DFT results

r2SCAN meta-GGA gives IrV5 (Cmmm, no. 65) (at 4 GPa) a longest distance from Ir to its first shell of neighbours of 2.596 Å and a change in volume of -1.641 %.
r2SCAN meta-GGA predicts that Hf2IrO8Ti (C2/m, no. 12) (-3% biaxial strain in the (001) plane) has a longest distance from Ir to its first shell of neighbours of 2.035 Å and a strain normal to the (001) plane of 3.941 %.
r2SCAN meta-GGA predicts that Ir5Ni (Cmmm, no. 65) (+2% biaxial strain in the (001) plane) has a longest distance from Ir to its first shell of neighbours of 2.823 Å and a strain normal to the (001) plane of -1.952 %.
r2SCAN meta-GGA predicts that AgIr2PtW4 (Pmm2, no. 25) (+0.5% biaxial strain in the (001) plane) has a longest distance from Ir to its first shell of neighbours of 2.848 Å and a strain normal to the (001) plane of -0.357 %.
DFT (PBEsol) gives IrNiPd4 (Amm2, no. 38) (+0.75% biaxial strain in the (001) plane) a longest distance from Ir to its first shell of neighbours of 2.761 Å and a strain normal to the (001) plane of -0.703 %.
r2SCAN meta-GGA predicts that Al2CuIr (Cmme, no. 67) (at 1.5 GPa) has a longest distance from Ir to its first shell of neighbours of 3.149 Å and a change in volume of -0.767 %.
r2SCAN meta-GGA predicts that IrTiZr (Imma, no. 74) (-0.5% biaxial strain in the (001) plane) has a longest distance from Ir to its first shell of neighbours of 3.151 Å and a strain normal to the (001) plane of 0.500 %.
DFT (PBEsol) predicts that Ag2IrMn3 (Pm, no. 6) (-1% biaxial strain in the (001) plane) has a longest distance from Ir to its first shell of neighbours of 2.924 Å and a strain normal to the (001) plane of 1.200 %.
DFT (PBEsol) predicts that Co5IrTi6 (Immm, no. 71) (-1% uniaxial strain along [010]) has a longest distance from Ir to its first shell of neighbours of 2.965 Å and a mean transverse strain of 0.357 %.
r2SCAN meta-GGA gives Zr2MnIr2CuAl2 (Fmm2) (+2.25% biaxial strain in the (100) plane) a longest distance from Ir to its first shell of neighbours of 3.276 Å and a strain normal to the (100) plane of -1.831 %.
r2SCAN meta-GGA gives IrSn4 (Ccce) (-2.4% biaxial strain in the (010) plane) a longest distance from Ir to its first shell of neighbours of 2.747 Å and a strain normal to the (010) plane of 1.915 %.
DFT (PBEsol) gives As2IrMnSr (F222, no. 22) (-1.6% uniaxial strain along [001]) a longest distance from Ir to its first shell of neighbours of 2.434 Å and a mean transverse strain of 0.530 %.
r2SCAN meta-GGA predicts that Ba2Ir3O8 (C2/m, no. 12) (+2.4% biaxial strain in the (001) plane) has a longest distance from Ir to its first shell of neighbours of 2.118 Å and a strain normal to the (001) plane of -2.416 %.
DFT (PBEsol) gives IrPt2PdSi4 (Pm) (-0.8% uniaxial strain along [001]) a longest distance from Ir to its first shell of neighbours of 2.908 Å and a mean transverse strain of 0.277 %.
r2SCAN meta-GGA gives CuIrMoW (Pmm2, no. 25) a longest distance from Ir to its first shell of neighbours of 2.839 Å.
r2SCAN meta-GGA predicts that Al3Ir7 (C2/m, no. 12) (+1% biaxial strain in the (010) plane) has a longest distance from Ir to its first shell of neighbours of 3.028 Å and a strain normal to the (010) plane of -0.959 %.
r2SCAN meta-GGA gives CoGa4IrSc2 (Amm2, no. 38) (-1% biaxial strain in the (001) plane) a longest distance from Ir to its first shell of neighbours of 2.892 Å and a strain normal to the (001) plane of 0.902 %.
HSE06 hybrid DFT predicts that IrPSb (P21/c, no. 14) (+0.8% biaxial strain in the (001) plane) has a longest distance from Ir to its first shell of neighbours of 2.825 Å and a strain normal to the (001) plane of -0.402 %.
r2SCAN meta-GGA gives Al4Ba2CuIr (Amm2, no. 38) (-1.2% biaxial strain in the (100) plane) a longest distance from Ir to its first shell of neighbours of 2.553 Å and a strain normal to the (100) plane of 0.765 %.
r2SCAN meta-GGA gives AlCa2Ir2 (Immm, no. 71) (-0.75% uniaxial strain along [001]) a longest distance from Ir to its first shell of neighbours of 2.608 Å and a mean transverse strain of 0.146 %.
r2SCAN meta-GGA gives B2Ir (Pmmn, no. 59) (at 10 GPa) a longest distance from Ir to its first shell of neighbours of 2.236 Å and a change in volume of -3.244 %.
HSE06 hybrid DFT gives IrN2 (P21/c, no. 14) (+1% uniaxial strain along [010]) a longest distance from Ir to its first shell of neighbours of 2.130 Å and a mean transverse strain of -0.115 %.
DFT (PBEsol) predicts that Co6IrPtSi4 (Pm, no. 6) (-1% biaxial strain in the (001) plane) has a longest distance from Ir to its first shell of neighbours of 2.713 Å and a strain normal to the (001) plane of 1.121 %.
r2SCAN meta-GGA gives CaIrMg2 (Cmcm, no. 63) (-0.5% biaxial strain in the (001) plane) a longest distance from Ir to its first shell of neighbours of 3.026 Å and a strain normal to the (001) plane of 0.406 %.